Computed values

one substitutional Cu at a first-layer N site on TiN(100), Cu relaxes off the site | BEEF-vdW on rescaled rev-vdW-DF2 geometries (remark: the same calculation in rev-vdW-DF2 missed its lab check on pure metals; reference state: run without spin, though it may be magnetic) | segregation energy relative to the equivalent site 4.3 Å below the surface (negative if this site is favored) -2.92 eV
substitutional Ti at the Ni site 1.4 Å below the Al-terminated NiAl(100) surface | BEEF-vdW on rescaled rev-vdW-DF2 geometries (remark: the same calculation in rev-vdW-DF2 missed its lab check on pure metals; metastable, as a structure with a displaced host atom lies lower) | segregation energy relative to the equivalent site 4.3 Å below the surface (negative if this site is favored) -0.67 eV
hexagonal Os [P6₃/mmc], substitutional V solute on the Os site at the (0001) deformation fault (I2) | r2SCAN (remark: not checked against measurements) | segregation energy at the site closest to the fault plane (negative = bound) -0.046 eV
cubic Pt [Fm3̄m], oxygen interstitial at a coherent twin boundary (CTB) lying on (111) | r2SCAN (remark: not checked against measurements) | minimum segregation energy over the fault sites (E_seg < 0 when bound) -0.242 eV